Calculated properties

amorphous SiO2 bearing 1.4 free OH groups per nm², reaction Si* + H(Me2amd)(g) → Si(Me2amd)* + H* (on O) (Me2amd = N,N'-dimethylacetamidinate) at a top Si atom (originally bonded to 4 O), simulation cell with a 1.45 nm² cross-section parallel to the surface by HSE06-D3(BJ)//r²SCAN+rVV10 (remark: not checked against measurements; another Si also takes a fifth neighbour, which the equation doesn't show; one patch of a glass that a learned potential made; the site is in a strained three-membered ring; the surface is metastable, as it has a lower form) → reaction energy of the ligand's uptake -1.97 eV
ferroelectric orthorhombic hafnium dioxide, O self-interstitial, net magnetization 1 μB (q = -1), 0 μB (q = -2) by DFT-HSE06 (remark: one charge is never the lowest (negative U); from an extrapolated curve; such barriers missed their lab check, and real ones can be far lower) → classical barrier for hole capture at charge state -2 (configuration-coordinate diagram) 0.04 eV